{"compound": "rhombohedral Ti3PtS8", "space_group": "R-3m, #166", "system": "+4.5% biaxial strain in the (0001) plane, other dimensions held", "method": "r2SCAN+D3(BJ)", "computed electronic band gap [eV]": 0.49}